Calculated properties

compound & space group & system & theory & remark & result \\
\hline
cubic diamond (carbon) & - & carbon interstitial next to an arsenic substitutional (C$_{i}$–As$_{C}$), charge 0, spin 1/2, about Cs symmetry, nucleus: C with 3 C at 1.40 to 1.45 Å and 1 As at 1.81 Å, 1.4 Å from the atom with the most spin & hybrid DFT (HSE06) & its atoms moved far from the named sites & ¹³C isotropic hyperfine parameter a$_{iso}$ -29.1 MHz; ¹³C anisotropic hyperfine parameter b (A∥ = a + 2b) -1.38 MHz; integrated spin magnetization in the atom's Voronoi volume 0.000 electrons; atomic s spin population ρ$_s$ (PAW sphere) -0.004 electrons; site-projected net spin of p character (PAW sphere) -0.018 electrons \\
3C-silicon carbide & F$\bar{4}$3m & carbon vacancy next to boron substituting for carbon (V$_{C}$–B$_{C}$), 3C polytype, charge 0, spin 1/2, about Cs symmetry, nucleus: C with 4 Si at 1.86 to 1.89 Å, 3.56 Å from the atom with the most spin, mean of 2 alike & r²SCAN on HSE06 geometries & in a test radical the isotropic part was over 25% off the all-electron value & ¹³C isotropic hyperfine parameter a$_{iso}$ 19.2 MHz; ¹³C anisotropic hyperfine parameter b (A∥ = a + 2b) 3.22 MHz \\
corundum (alumina) & - & yttrium substituting for aluminum next to carbon substituting for oxygen (Y$_{Al}$–C$_{O}$), charge +3, spin 1/2, about C1 symmetry, nucleus: C with 2 O at 1.40 to 1.41 Å, 2 Al at 2.19 to 2.27 Å and 1 Y at 2.31 Å, part of the defect and with the most spin & r²SCAN on HSE06 geometries & in a test radical the isotropic part was over 25% off the all-electron value & ¹³C isotropic hyperfine parameter a$_{iso}$ 172 MHz; ¹³C anisotropic hyperfine parameter b (A∥ = a + 2b) 74.4 MHz \\